Relaxed structures from a DFT study of a Si vacancy near the interface of SiO2 on Si0.75Ge0.25(110) strained to Si

They can include metastable forms and reference structures, such as a clean host or a free molecule. Learned potentials proposed many of the starting structures, and made any amorphous part.

A periodic cell (Ge24H6O73Si127, charge -4), relaxed in r2SCAN:
230
Lattice="10.8886 0 0 0 11.5491 0 -0.1192 0.8476 31.2664" pbc="T T T"
Si 1.49 0.333 0.643
Si 1.495 4.105 0.56
Si 7.97 6.084 0.646
Si 7.94 2.165 0.654
Si 2.857 6.043 0.702
Si 1.457 7.907 0.665
Si 2.724 9.889 0.725
Si 2.893 2.215 0.792
Si 8.072 9.94 0.82
Si 6.63 0.224 0.863
Si 6.689 4.14 0.855
Si 6.709 8.04 0.853
Si 0.004 0.31 2.52
Si 9.489 2.204 2.469
Si 0.011 4.124 2.459
Si 9.487 6.026 2.48
Ge 0.009 7.955 2.581
Si 9.534 9.931 2.633
Si 4.023 6.052 2.726
Si 3.986 9.912 2.709
Si 5.349 0.255 2.793
Si 4.044 2.187 2.799
Ge 5.404 4.131 2.829
Ge 5.391 8.002 2.801
Si 8.165 2.195 4.489
Si 1.272 4.167 4.506
Si 8.202 6.049 4.528
Si 1.23 0.278 4.565
Si 6.78 0.293 4.636
Si 2.665 6.05 4.624
Si 1.292 7.949 4.634
Ge 8.184 9.906 4.627
Ge 2.612 2.208 4.664
Si 6.858 4.133 4.685
Si 6.817 7.95 4.691
Ge 2.642 9.908 4.657
Si 10.852 0.25 6.544
Ge 9.461 2.175 6.516
Ge -0.02 4.157 6.527
Si 4.074 6.044 6.529
Si 9.489 6.092 6.509
Si 5.456 0.257 6.588
Ge 4.071 2.212 6.626
Si 5.471 4.149 6.586
Si 5.436 7.972 6.594
Si 10.861 7.983 6.581
Si 4.076 9.896 6.589
Si 9.506 9.895 6.614
Ge 1.334 0.266 8.517
Si 6.785 0.268 8.527
Si 8.127 2.192 8.509
Si 1.323 4.115 8.52
Si 6.772 4.108 8.532
Ge 2.72 6.05 8.512
Ge 8.131 6.07 8.479
Si 1.332 7.995 8.512
Si 2.737 9.876 8.535
Si 8.143 9.893 8.536
Si 2.693 2.224 8.572
Si 6.734 8.004 8.562
Si 9.503 2.187 10.436
Si 4.015 2.205 10.503
Si -0.023 4.106 10.462
Ge 5.411 4.142 10.501
Si 4.066 6.109 10.479
Ge 9.512 6.08 10.497
Si 0.022 8.02 10.484
Si 5.457 7.987 10.542
Si 4.034 9.843 10.503
Si 9.492 9.887 10.477
Ge 5.401 11.806 10.492
Si 10.847 11.798 10.501
Si 8.124 2.201 12.348
Si 2.668 2.179 12.433
Si 1.349 4.134 12.375
Ge 8.008 6.17 12.443
Si 1.364 8.012 12.433
Ge 8.061 9.798 12.409
Si 1.39 11.755 12.39
Si 6.794 11.824 12.446
Si 6.78 4.116 12.464
Ge 2.773 6.068 12.483
Si 2.815 9.867 12.522
Si 6.414 8.031 12.709
Si 4.104 2.157 14.309
Ge 9.545 2.216 14.264
Si 0.001 4.179 14.299
Si 5.343 4.153 14.329
Si 9.491 6.089 14.318
Ge 4.474 6.481 14.335
Ge 0.009 11.749 14.35
Si 5.375 11.733 14.328
Si -0.018 7.982 14.356
Si 4.376 9.564 14.374
Si 9.446 9.843 14.375
Si 1.524 4.149 16.113
Si 2.774 2.16 16.233
Si 6.745 4.106 16.212
Si 2.864 6.055 16.168
Ge 7.981 6.148 16.184
Si 6.427 8.049 16.206
Si 7.994 9.829 16.246
Si 6.759 11.813 16.237
Ge 8.188 2.195 16.266
Ge 1.392 7.966 16.33
Si 2.837 9.893 16.278
Si 1.414 11.791 16.302
Si 0.203 4.225 17.992
Si 9.503 5.96 17.983
Si 9.706 2.33 18.122
Si 9.399 9.964 18.102
Si 4.129 2.181 18.178
Si 5.465 4.113 18.182
Si 4.063 6.004 18.17
Si 10.688 7.982 18.182
Si -0.018 11.797 18.192
Si 5.443 11.774 18.189
Si 5.354 7.942 18.326
Si 4.003 9.935 18.353
H 3.221 2.188 19.373
O 8.721 2.753 19.404
O 8.658 5.506 19.354
O 1.018 4.365 19.461
O 8.56 10.117 19.547
O 6.43 4.08 19.552
O 3.154 5.952 19.57
O 0.826 11.586 19.62
O 6.416 11.724 19.551
O 6.117 7.636 19.82
O 3.11 10.248 19.759
Si 8.006 4.125 19.882
Si 1.911 5.351 20.377
Si 7.44 10.852 20.424
Si 0.269 7.923 20.458
Si 1.748 10.635 20.539
O 1.039 6.574 20.986
O 1.026 9.264 21.023
H 9.843 7.922 21.144
Si 6.13 8.194 21.304
O 6.7 9.709 21.323
O 8.249 4.142 21.476
O 8.097 11.883 21.507
O 2.46 4.511 21.661
O 4.652 8.253 22.005
O 1.932 11.444 21.951
O 6.974 7.221 22.332
O 3.092 2.103 22.588
O 4.94 3.988 22.556
Si 3.338 3.7 22.701
Si 8.719 4.608 22.913
Si 7.697 0.834 22.976
O 6.6 2.013 22.99
O 9.192 6.163 23.033
Si 2.075 0.974 23.129
O 9.961 3.725 23.441
Si 8.107 7.281 23.488
O 0.698 1.68 23.637
Si 6.081 3.423 23.568
Si 4.475 8.351 23.598
O 8.439 8.875 23.673
O 9.02 1.28 23.777
O 7.368 4.376 23.813
O 7.02 11.177 23.789
O 3.239 9.3 23.982
H 0.422 9.615 24.129
Si 10.202 2.299 24.163
O 2.931 4.067 24.246
O 4.135 6.878 24.21
O 5.834 8.935 24.282
Si 7.244 9.724 24.408
O 2.666 11.777 24.454
O 5.34 3.276 25.018
O 0.826 9.89 24.956
Si 2.405 10.263 24.974
O 7.811 6.859 25.051
Si 3.893 3.803 25.528
Si 3.602 6.701 25.731
O 10.119 2.547 25.776
O 2 6.948 25.821
O 7.619 9.948 25.969
O 10.271 7.15 26.118
O 9.045 4.885 26.334
O 4.004 5.235 26.292
Si 8.794 6.483 26.283
O 3.264 2.685 26.494
O 2.887 10.062 26.512
H 6.647 12.259 26.488
O 4.345 7.845 26.585
Si 0.798 7.062 26.895
Si 9.46 3.447 26.951
Si 6.78 10.894 26.997
O 5.334 10.244 27.202
Si 4.07 9.274 27.292
O 8.134 2.797 27.629
O 8.119 7.053 27.633
O 1.378 1.329 27.781
Si 2.657 2.299 27.931
O 0.876 5.788 27.868
O 1.019 8.329 27.86
O 10.487 3.608 28.194
O 7.499 10.905 28.441
O 9.881 12.047 28.556
O 2.187 3.662 28.671
O 9.7 9.449 28.706
O 3.748 1.505 28.826
Si 0.803 4.492 28.809
O 3.845 8.89 28.848
O 7.384 4.959 28.899
Si 7.451 3.361 28.995
Si 7.411 6.558 28.996
Si 0.379 9.198 29.047
Si 0.558 12.143 28.965
O 5.922 2.859 29.062
O 5.896 7.139 29.065
O 1.132 10.633 29.1
Si 8.949 10.83 29.105
Si 4.797 2.084 29.921
Si 4.758 7.991 29.859
O 8.302 2.917 30.306
O 8.299 6.997 30.285
O 0.692 1.35 30.385
O 0.571 4.885 30.353
O 0.511 8.523 30.501
O 3.769 6.989 30.653
O 8.863 10.914 30.704
O 5.522 0.927 30.778
O 5.531 9.006 30.841
H 3.531 10.756 30.834
O 3.975 3.07 30.897
H 5.61 5.03 30.988

A periodic cell (Ge24H6O73Si127, charge -3, net moment 1 μB), relaxed in r2SCAN:
230
Lattice="10.8886 0 0 0 11.5491 0 -0.1192 0.8476 31.2664" pbc="T T T"
Si 1.493 0.331 0.642
Si 1.502 4.103 0.558
Si 7.968 6.087 0.645
Si 7.936 2.165 0.656
Si 2.858 6.043 0.697
Si 1.459 7.906 0.662
Si 2.726 9.888 0.724
Si 2.898 2.213 0.793
Si 8.073 9.944 0.818
Si 6.626 0.222 0.864
Si 6.685 4.141 0.854
Si 6.709 8.043 0.85
Si 0.004 0.306 2.524
Si 9.492 2.205 2.476
Si 0.018 4.124 2.469
Si 9.491 6.028 2.48
Ge 0.013 7.956 2.583
Si 9.532 9.93 2.636
Si 4.023 6.052 2.727
Si 3.985 9.909 2.713
Si 5.348 0.252 2.796
Si 4.043 2.187 2.806
Ge 5.404 4.129 2.829
Ge 5.396 7.999 2.802
Si 8.159 2.195 4.491
Si 1.281 4.16 4.512
Si 8.201 6.047 4.519
Si 1.236 0.272 4.567
Si 6.778 0.291 4.641
Si 2.669 6.047 4.625
Si 1.296 7.945 4.632
Ge 8.183 9.905 4.627
Ge 2.616 2.201 4.672
Si 6.855 4.132 4.684
Si 6.818 7.948 4.689
Ge 2.647 9.902 4.66
Si 10.851 0.244 6.539
Ge 9.461 2.168 6.51
Ge -0.022 4.15 6.523
Si 4.077 6.042 6.534
Si 9.492 6.087 6.498
Si 5.457 0.255 6.592
Ge 4.073 2.211 6.63
Si 5.474 4.145 6.588
Si -0.026 7.978 6.577
Si 5.438 7.969 6.598
Si 4.079 9.893 6.593
Si 9.508 9.889 6.611
Ge 1.339 0.261 8.509
Si 6.788 0.257 8.527
Si 8.128 2.181 8.507
Si 1.322 4.115 8.52
Si 6.779 4.101 8.531
Ge 2.72 6.047 8.511
Ge 8.132 6.064 8.47
Si 1.333 7.991 8.512
Si 2.737 9.871 8.536
Si 8.148 9.886 8.535
Si 2.69 2.222 8.572
Si 6.74 7.997 8.562
Si 9.514 2.175 10.429
Si 4.016 2.198 10.5
Si -0.027 4.102 10.457
Ge 5.414 4.132 10.496
Si 4.07 6.098 10.473
Ge 9.501 6.081 10.494
Si 0.025 8.012 10.481
Si 5.454 7.981 10.534
Si 4.036 9.837 10.502
Si 9.498 9.88 10.471
Si -0.023 11.784 10.496
Ge 5.404 11.8 10.49
Si 8.135 2.202 12.337
Si 2.669 2.161 12.428
Si 1.343 4.114 12.372
Ge 7.99 6.179 12.446
Si 1.368 7.999 12.434
Ge 8.066 9.799 12.405
Si 1.409 11.727 12.397
Si 6.806 11.827 12.437
Si 6.786 4.11 12.454
Ge 2.76 6.045 12.466
Si 2.843 9.835 12.539
Si 6.397 8.05 12.706
Si 4.092 2.13 14.308
Ge 9.55 2.212 14.257
Si 5.354 4.104 14.321
Si -0.006 4.18 14.295
Si 9.483 6.095 14.314
Ge 4.445 6.379 14.303
Ge 0.015 11.745 14.348
Si 5.409 11.737 14.332
Si -0.018 7.981 14.355
Si 4.441 9.563 14.4
Si 9.45 9.844 14.373
Si 1.518 4.141 16.107
Si 2.771 2.153 16.234
Si 6.742 4.116 16.21
Si 2.863 6.043 16.156
Ge 7.947 6.178 16.16
Si 6.402 8.11 16.207
Si 8.005 9.854 16.25
Si 6.772 11.835 16.247
Ge 8.197 2.215 16.259
Ge 1.394 7.958 16.325
Si 2.854 9.876 16.28
Si 1.422 11.778 16.295
Si 0.188 4.237 17.979
Si 9.478 5.972 17.964
Si 9.708 2.336 18.118
Si 9.407 9.966 18.109
Si 4.124 2.183 18.18
Si 5.465 4.111 18.184
Si 4.063 6.002 18.165
Si 10.688 7.979 18.18
Si -0.011 11.799 18.19
Si 5.447 11.781 18.195
Si 5.333 7.953 18.338
Si 4.002 9.944 18.367
O 8.645 5.506 19.334
H 3.211 2.193 19.369
O 8.721 2.751 19.396
O 0.992 4.39 19.447
O 3.139 5.949 19.549
O 8.564 10.12 19.547
O 6.428 11.732 19.547
O 6.43 4.072 19.55
O 0.824 11.6 19.619
O 6.118 7.644 19.813
O 3.101 10.264 19.759
Si 8.007 4.123 19.88
Si 1.902 5.354 20.372
Si 7.446 10.857 20.427
Si 0.265 7.924 20.459
Si 1.739 10.646 20.544
O 1.044 6.582 20.988
O 1.015 9.271 21.009
H 9.836 7.92 21.135
Si 6.13 8.198 21.304
O 6.698 9.713 21.314
O 8.265 4.149 21.468
O 8.103 11.886 21.509
O 2.453 4.502 21.644
O 4.652 8.255 22
O 1.92 11.446 21.956
O 6.976 7.226 22.327
O 4.932 3.989 22.545
O 3.087 2.102 22.585
Si 3.332 3.699 22.694
Si 8.717 4.614 22.913
Si 7.697 0.839 22.978
O 6.602 2.02 22.979
O 9.19 6.169 23.032
Si 2.069 0.978 23.134
O 9.953 3.73 23.449
Si 8.105 7.286 23.49
O 0.694 1.688 23.638
Si 6.075 3.426 23.558
Si 4.471 8.356 23.595
O 8.435 8.881 23.674
O 9.017 1.283 23.783
O 7.357 4.386 23.8
O 7.013 11.181 23.785
O 3.236 9.307 23.977
H 0.408 9.62 24.144
Si 10.197 2.303 24.167
O 2.926 4.07 24.238
O 4.13 6.884 24.207
O 5.831 8.938 24.279
Si 7.239 9.73 24.408
O 2.658 11.78 24.458
O 5.334 3.274 25.008
O 0.825 9.886 24.967
Si 2.401 10.263 24.975
O 7.812 6.863 25.053
Si 3.889 3.806 25.52
Si 3.605 6.703 25.73
O 10.121 2.547 25.781
O 2.003 6.949 25.831
O 7.612 9.956 25.97
O 10.274 7.146 26.123
O 9.04 4.885 26.337
O 4.007 5.236 26.285
Si 8.796 6.484 26.284
O 3.259 2.694 26.495
O 2.889 10.06 26.513
H 6.637 12.265 26.494
O 4.352 7.845 26.587
Si 0.8 7.066 26.902
Si 9.461 3.45 26.953
Si 6.775 10.901 27.001
O 5.333 10.246 27.217
Si 4.071 9.273 27.292
O 8.139 2.798 27.639
O 8.125 7.053 27.638
O 1.381 1.334 27.792
Si 2.658 2.308 27.932
O 0.879 5.801 27.89
O 1.017 8.337 27.865
O 10.488 3.614 28.198
O 7.497 10.914 28.446
O 9.881 12.054 28.56
O 2.187 3.666 28.685
O 9.696 9.454 28.713
O 3.752 1.515 28.829
Si 0.802 4.496 28.814
O 7.393 4.961 28.918
O 3.842 8.884 28.85
Si 7.462 3.362 29.003
Si 7.421 6.56 29
Si 0.374 9.203 29.05
Si 0.557 12.147 28.97
O 5.934 2.86 29.08
O 5.907 7.143 29.078
O 1.129 10.637 29.115
Si 8.947 10.838 29.105
Si 4.801 2.085 29.924
Si 4.76 7.992 29.858
O 8.313 2.92 30.318
O 8.31 6.996 30.293
O 0.684 1.351 30.395
O 0.563 4.877 30.366
O 0.502 8.527 30.508
O 3.778 6.986 30.661
O 8.866 10.924 30.708
O 5.518 0.923 30.784
O 5.524 9.01 30.849
H 3.541 10.756 30.841
O 3.984 3.067 30.91
H 5.603 5.03 30.991

A periodic cell (Ge24H6O73Si127, charge -2), relaxed in r2SCAN:
230
Lattice="10.8886 0 0 0 11.5491 0 -0.1192 0.8476 31.2664" pbc="T T T"
Si 1.492 0.329 0.642
Si 1.504 4.103 0.558
Si 7.967 6.087 0.645
Si 7.935 2.163 0.658
Si 2.859 6.043 0.698
Si 1.459 7.906 0.661
Si 2.725 9.887 0.726
Si 2.896 2.211 0.794
Si 8.071 9.943 0.816
Si 6.624 0.221 0.864
Si 6.685 4.14 0.854
Si 6.707 8.042 0.851
Si 0.004 0.304 2.527
Si 9.493 2.203 2.48
Si 0.017 4.123 2.471
Si 9.491 6.027 2.482
Ge 0.014 7.954 2.584
Si 9.532 9.928 2.636
Si 4.025 6.05 2.729
Si 3.986 9.907 2.716
Si 5.347 0.25 2.799
Si 4.045 2.186 2.807
Ge 5.405 4.127 2.83
Ge 5.396 7.997 2.806
Si 8.159 2.193 4.493
Si 1.284 4.158 4.512
Si 8.201 6.045 4.52
Si 1.239 0.27 4.568
Si 6.778 0.291 4.643
Si 2.672 6.044 4.627
Si 1.299 7.942 4.632
Ge 8.182 9.905 4.626
Ge 2.617 2.2 4.673
Si 6.855 4.129 4.684
Si 6.82 7.946 4.69
Ge 2.647 9.9 4.663
Si 10.852 0.244 6.537
Ge 9.464 2.166 6.509
Ge -0.019 4.147 6.522
Si 4.083 6.038 6.536
Si 9.496 6.084 6.496
Si 5.456 0.256 6.596
Ge 4.069 2.21 6.633
Si 5.481 4.138 6.592
Si -0.024 7.976 6.576
Si 5.44 7.968 6.598
Si 4.081 9.893 6.595
Si 9.512 9.887 6.606
Ge 1.34 0.261 8.507
Si 6.794 0.255 8.527
Si 8.144 2.17 8.514
Si 1.316 4.12 8.524
Si 6.79 4.091 8.534
Ge 2.719 6.046 8.506
Ge 8.137 6.058 8.467
Si 1.332 7.988 8.512
Si 2.732 9.872 8.533
Si 8.156 9.887 8.532
Si 2.686 2.225 8.577
Si 6.755 7.995 8.554
Si 9.537 2.166 10.437
Si 4.018 2.194 10.5
Si -0.035 4.108 10.464
Ge 5.418 4.127 10.491
Si 4.07 6.088 10.466
Ge 9.48 6.093 10.505
Si 0.032 8.007 10.485
Si 5.442 7.982 10.506
Si 4.037 9.841 10.492
Si 9.511 9.878 10.464
Si 0.013 11.765 10.512
Ge 5.411 11.801 10.489
Si 8.154 2.221 12.334
Si 2.673 2.141 12.428
Si 1.336 4.092 12.375
Ge 2.749 6.021 12.45
Si 1.377 7.986 12.442
Ge 8.088 9.834 12.402
Si 1.452 11.687 12.429
Si 6.824 11.854 12.428
Si 6.782 4.115 12.453
Ge 7.964 6.197 12.473
Si 2.91 9.773 12.567
Si 6.39 8.117 12.666
Si 4.078 2.087 14.314
Ge 9.559 2.212 14.258
Si 5.358 4.047 14.319
Si -0.01 4.183 14.298
Si 9.475 6.109 14.322
Ge 4.407 6.276 14.286
Si 5.457 11.73 14.338
Si -0.012 7.985 14.363
Si 4.63 9.496 14.424
Si 9.457 9.85 14.378
Ge 0.031 11.743 14.357
Si 1.511 4.127 16.107
Ge 7.892 6.22 16.129
Si 2.77 2.14 16.244
Si 6.729 4.133 16.212
Si 2.858 6.023 16.156
Si 6.348 8.199 16.209
Ge 8.206 2.248 16.257
Ge 1.404 7.949 16.329
Si 2.913 9.835 16.271
Si 8.009 9.894 16.252
Si 1.455 11.747 16.288
Si 6.783 11.876 16.264
Si 9.438 5.994 17.94
Si 0.164 4.253 17.962
Si 9.712 2.341 18.11
Si 9.411 9.963 18.117
Si 4.116 2.188 18.193
Si 5.466 4.108 18.197
Si 4.054 5.991 18.174
Si 10.687 7.974 18.18
Si 0 11.793 18.175
Si 5.452 11.795 18.213
Si 5.278 7.969 18.365
Si 3.993 9.964 18.397
O 8.63 5.498 19.309
H 3.198 2.204 19.376
O 8.731 2.741 19.393
O 0.94 4.428 19.437
O 3.11 5.94 19.536
O 8.573 10.129 19.549
O 6.446 11.746 19.546
O 6.437 4.053 19.552
O 0.794 11.608 19.624
O 6.133 7.663 19.79
O 3.073 10.296 19.76
Si 8.015 4.113 19.882
Si 1.877 5.355 20.376
Si 7.457 10.868 20.437
Si 0.25 7.923 20.468
Si 1.71 10.66 20.557
O 1.039 6.592 21
O 0.994 9.276 21
H 9.814 7.915 21.126
Si 6.139 8.201 21.298
O 6.696 9.72 21.301
O 8.288 4.155 21.46
O 8.114 11.891 21.515
O 2.435 4.485 21.626
O 4.657 8.246 21.983
O 1.887 11.451 21.965
O 6.992 7.229 22.306
O 4.918 3.984 22.527
O 3.074 2.096 22.577
Si 3.319 3.693 22.687
Si 8.715 4.619 22.916
Si 7.695 0.844 22.985
O 6.604 2.028 22.966
O 9.193 6.173 23.029
Si 2.057 0.981 23.146
Si 6.063 3.43 23.545
O 9.942 3.73 23.46
Si 8.109 7.292 23.488
O 0.687 1.695 23.65
Si 4.469 8.355 23.583
O 8.433 8.888 23.665
O 9.011 1.283 23.797
O 7.341 4.401 23.778
O 7.003 11.183 23.778
O 3.237 9.313 23.956
H 0.403 9.618 24.141
Si 10.19 2.306 24.182
O 2.916 4.069 24.228
O 4.123 6.885 24.196
O 5.833 8.932 24.26
Si 7.235 9.733 24.404
O 2.655 11.777 24.459
O 5.323 3.273 24.992
O 7.815 6.869 25.049
O 0.826 9.878 24.963
Si 2.401 10.257 24.969
Si 3.881 3.807 25.512
Si 3.605 6.706 25.723
O 10.119 2.549 25.793
O 2.004 6.957 25.829
O 7.606 9.957 25.964
O 10.275 7.146 26.125
O 9.032 4.886 26.336
O 4.004 5.236 26.274
Si 8.796 6.487 26.284
H 6.64 0.719 26.495
O 3.25 2.697 26.491
O 2.891 10.049 26.504
O 4.362 7.843 26.578
Si 0.802 7.069 26.901
Si 9.458 3.455 26.96
Si 6.774 10.902 27
O 5.331 10.248 27.214
Si 4.075 9.269 27.287
O 8.137 2.799 27.645
O 8.123 7.054 27.638
O 1.38 1.335 27.796
Si 2.657 2.31 27.931
O 0.887 5.803 27.889
O 1.018 8.339 27.866
O 10.484 3.624 28.205
O 7.497 10.91 28.445
O 9.88 12.054 28.564
O 2.187 3.666 28.689
O 9.696 9.452 28.716
O 3.754 1.52 28.826
Si 0.805 4.501 28.815
O 3.845 8.878 28.846
O 7.402 4.963 28.933
Si 7.465 3.364 29.011
Si 7.425 6.563 29.003
Si 0.555 12.147 28.972
O 5.936 2.865 29.092
O 5.911 7.142 29.086
Si 0.375 9.203 29.051
O 1.13 10.637 29.122
Si 8.947 10.836 29.105
Si 4.8 2.085 29.924
Si 4.76 7.991 29.858
O 8.316 2.918 30.326
O 8.313 7.002 30.297
O 0.681 1.35 30.4
O 0.566 4.882 30.368
O 0.502 8.526 30.511
O 3.778 6.986 30.664
O 8.864 10.921 30.709
O 5.514 0.922 30.788
H 3.547 10.754 30.848
O 3.983 3.064 30.916
O 5.517 9.008 30.856
H 5.597 5.028 30.998

A periodic cell (Ge24H6O73Si127, charge -1, net moment 1 μB), relaxed in r2SCAN:
230
Lattice="10.8886 0 0 0 11.5491 0 -0.1192 0.8476 31.2664" pbc="T T T"
Si 1.502 0.31 0.638
Si 7.943 2.143 0.647
Si 1.515 4.085 0.554
Si 7.974 6.07 0.641
Si 2.87 6.025 0.689
Si 1.47 7.888 0.662
Si 2.735 9.868 0.727
Si 6.63 0.201 0.849
Si 2.904 2.191 0.788
Si 6.696 4.12 0.847
Si 6.713 8.024 0.846
Si 8.079 9.923 0.811
Si 0.014 0.273 2.525
Si 9.503 2.171 2.471
Si 0.026 4.092 2.464
Si 9.503 5.998 2.474
Ge 0.024 7.926 2.583
Si 9.542 9.899 2.632
Si 4.04 6.022 2.719
Si 3.996 9.88 2.718
Si 5.359 0.221 2.789
Si 4.057 2.157 2.799
Ge 5.417 4.098 2.823
Ge 5.405 7.971 2.801
Si 8.171 2.153 4.484
Si 1.296 4.12 4.5
Si 8.213 6.008 4.507
Si 1.252 0.232 4.566
Si 6.791 0.252 4.633
Si 2.682 6.007 4.612
Si 1.312 7.908 4.627
Ge 8.194 9.868 4.621
Ge 2.63 2.162 4.663
Si 6.868 4.091 4.675
Si 6.834 7.909 4.679
Ge 2.66 9.865 4.669
Si -0.021 0.195 6.537
Ge 9.477 2.117 6.501
Ge -0.01 4.099 6.504
Si 4.096 5.992 6.514
Si 9.513 6.041 6.478
Si 5.473 0.209 6.588
Ge 4.086 2.158 6.618
Si 5.492 4.091 6.58
Si -0.013 7.937 6.57
Si 5.452 7.922 6.582
Si 4.098 9.848 6.604
Si 9.521 9.845 6.604
Ge 8.152 6.008 8.441
Si 8.16 2.117 8.507
Si 1.34 4.049 8.492
Si 6.806 4.04 8.519
Ge 2.719 5.991 8.471
Si 1.349 7.945 8.502
Si 6.77 7.944 8.534
Si 8.164 9.839 8.531
Ge 1.352 11.744 8.512
Si 6.804 11.755 8.526
Si 2.705 2.159 8.56
Si 2.76 9.815 8.556
Si 9.548 2.097 10.432
Si 0.002 4.028 10.428
Si 4.072 6.03 10.417
Ge 9.56 6.014 10.429
Si 4.024 2.144 10.49
Ge 5.426 4.072 10.468
Si 5.459 7.904 10.484
Si 0.049 7.97 10.474
Si 4.069 9.78 10.535
Si 9.495 9.815 10.482
Si 0.021 11.697 10.52
Ge 5.417 11.753 10.489
Si 8.157 2.125 12.327
Si 2.681 2.117 12.421
Si 6.811 4.027 12.411
Si 1.337 4.059 12.362
Ge 2.732 5.997 12.381
Ge 8.094 6.036 12.377
Si 1.371 7.962 12.446
Ge 8.058 9.736 12.438
Si 1.46 11.662 12.446
Si 6.8 11.764 12.443
Si 6.521 7.837 12.576
Si 2.916 9.735 12.611
Ge 9.557 2.215 14.248
Ge 4.405 6.274 14.165
Si 4.067 2.129 14.315
Si 5.4 4.064 14.285
Si 0.006 4.179 14.295
Si 9.484 6.091 14.308
Si -0.018 7.977 14.365
Si 9.456 9.842 14.386
Ge 0.016 11.745 14.353
Si 5.453 11.777 14.379
Si 4.397 9.678 14.672
Si 1.537 4.197 16.094
Si 2.893 6.113 16.124
Ge 7.854 6.272 16.078
Ge 8.215 2.299 16.249
Si 6.719 4.176 16.208
Si 6.332 8.305 16.203
Si 2.77 2.198 16.253
Ge 1.366 7.98 16.347
Si 8.018 9.957 16.259
Si 1.381 11.851 16.316
Si 6.789 11.936 16.288
Si 2.766 9.938 16.411
Si 0.156 4.316 17.942
Si 9.399 6.053 17.912
Si 9.703 2.401 18.113
Si 9.398 10.002 18.145
Si 4.109 2.237 18.205
Si 5.456 4.157 18.198
Si 4.05 6.041 18.165
Si 10.663 8.005 18.197
Si 5.452 11.85 18.232
Si -0.035 11.856 18.213
Si 5.242 8.032 18.372
Si 3.968 10.039 18.449
O 8.591 5.558 19.274
H 3.187 2.257 19.384
O 8.71 2.812 19.373
O 0.904 4.495 19.424
O 3.077 5.983 19.499
O 6.416 4.11 19.555
O 8.553 10.151 19.565
O 0.804 11.653 19.625
O 6.448 11.789 19.555
O 6.119 7.74 19.776
O 3.097 10.372 19.826
Si 7.996 4.178 19.88
Si 1.865 5.394 20.372
Si 0.241 7.955 20.487
Si 7.448 10.907 20.46
Si 1.703 10.71 20.587
O 1.042 6.631 21.012
O 0.993 9.312 20.969
H 9.806 7.95 21.141
Si 6.12 8.246 21.304
O 6.67 9.767 21.313
O 8.298 4.22 21.446
O 8.116 11.929 21.524
O 2.438 4.505 21.596
O 4.636 8.279 21.98
O 1.866 11.493 21.985
O 6.98 7.265 22.294
O 4.909 4.015 22.513
O 3.07 2.122 22.575
Si 3.312 3.719 22.678
Si 8.709 4.663 22.917
Si 7.693 0.883 22.997
O 6.604 2.069 22.955
O 9.184 6.218 23.025
Si 2.049 1.017 23.168
Si 6.053 3.466 23.537
O 9.929 3.77 23.461
Si 8.092 7.328 23.488
Si 4.444 8.389 23.583
O 0.69 1.752 23.653
O 8.407 8.922 23.665
O 9.006 1.326 23.804
O 7.326 4.445 23.763
O 6.992 11.225 23.784
O 3.199 9.328 23.964
Si 10.188 2.345 24.186
O 2.903 4.102 24.215
O 4.113 6.912 24.188
O 5.808 8.976 24.25
Si 7.215 9.771 24.406
O 2.657 11.819 24.479
H 0.392 9.212 24.76
O 0.784 10.081 24.861
O 5.31 3.307 24.981
Si 2.382 10.298 24.973
O 7.816 6.897 25.051
Si 3.864 3.83 25.503
Si 3.6 6.731 25.718
O 10.13 2.581 25.794
O 1.996 6.996 25.822
O 7.588 9.98 25.966
O 10.285 7.182 26.124
O 9.051 4.914 26.337
O 3.981 5.258 26.268
Si 8.8 6.511 26.283
H 6.638 0.743 26.525
O 3.237 2.716 26.478
O 2.883 10.05 26.502
O 4.366 7.859 26.572
Si 0.808 7.063 26.916
Si 9.461 3.476 26.961
Si 6.766 10.92 27.015
O 5.32 10.272 27.226
Si 4.072 9.281 27.288
O 8.137 2.815 27.631
O 8.133 7.068 27.642
O 1.383 1.33 27.794
Si 2.66 2.308 27.921
O 0.895 5.785 27.876
O 1.025 8.329 27.882
O 10.478 3.625 28.215
O 7.497 10.906 28.456
O 9.883 12.05 28.566
O 2.189 3.655 28.696
O 9.702 9.447 28.713
O 3.766 1.517 28.805
Si 0.809 4.49 28.818
O 3.846 8.876 28.845
O 7.409 4.965 28.932
Si 7.469 3.366 29.004
Si 7.431 6.565 29.001
Si 0.56 12.142 28.97
O 5.943 2.864 29.089
O 5.916 7.14 29.08
Si 0.377 9.2 29.061
O 1.134 10.632 29.128
Si 8.952 10.83 29.105
Si 4.808 2.074 29.911
Si 4.762 7.984 29.851
O 8.324 2.909 30.315
O 8.32 6.998 30.297
O 0.687 1.341 30.402
O 0.573 4.882 30.369
O 0.5 8.52 30.519
O 3.782 6.971 30.654
O 8.879 10.906 30.712
O 5.521 0.907 30.773
O 3.989 3.044 30.911
O 5.518 8.993 30.86
H 3.564 10.733 30.856
H 5.602 5.009 30.996
